{"formula": "Na₂NBr", "sg": "P6̄m2", "xc": "PBEsol", "density of electronic states g(E) within roughly 0.2 eV on either side of the Fermi level [states/eV per atom]": 0.284}
{"formula": "sodium gallium sulfide (NaGaS₂)", "sg": "P6̄m2", "case": "at the lattice parameters of InGaS₂", "xc": "r2SCAN+rVV10", "density of electronic states g(E) within roughly 0.2 eV on either side of the Fermi level [states/eV per atom]": 0.626}
{"formula": "alpha-NiS", "case": "(0001)-plane biaxial strain: +2%, cell clamped out of plane", "xc": "rSCAN", "density of electronic states g(E) within roughly 0.2 eV on either side of the Fermi level [states/eV per atom]": 0.652, "Fermi-surface average of v_F [10⁵ m/s]": 3.476, "total energy per atom referenced to zero strain [meV/atom]": 9.822, "average in-plane stress (tensile positive) [GPa]": 6.274}
{"formula": "vanadium tungsten silicide (VWSi₄)", "sg": "C2/m", "case": "+3% [010] uniaxial strain", "xc": "LAK", "density of electronic states g(E) within roughly 0.2 eV on either side of the Fermi level [states/eV per atom]": 0.296, "total energy per atom referenced to zero strain [meV/atom]": 9.007, "uniaxial normal stress (compression negative) [GPa]": 7.360}
{"formula": "dhcp Co", "sg": "P63/mmc", "xc": "PW91", "density of electronic states g(E) within roughly 0.2 eV on either side of the Fermi level [states/eV per atom]": 0.910, "Fermi-surface average of v_F [10⁵ m/s]": 3.317, "spin polarization ratio near the Fermi energy [%]": -66.94, "highest spin moment of any atom [Bohr magnetons]": 1.647, "expt.": "Co (phase not stated): ordered moment = 1.71 μB (for Co, spin moment, 3d plus 4s, neutron diffraction)"}
{"formula": "SbNbSe₄", "sg": "Cmmm", "xc": "PBE", "density of electronic states g(E) within roughly 0.2 eV on either side of the Fermi level [states/eV per atom]": 0.376}
{"formula": "ZrVMo2", "sg": "P2/m", "xc": "PBE", "density of electronic states g(E) within roughly 0.2 eV on either side of the Fermi level [states/eV per atom]": 1.176, "Fermi-surface average of v_F [10⁵ m/s]": 3.806}
{"formula": "hafnium copper arsenide (Hf₃Cu₄As₂)", "sg": "P6̄2m", "xc": "r²SCAN", "density of electronic states g(E) within roughly 0.2 eV on either side of the Fermi level [states/eV per atom]": 0.340}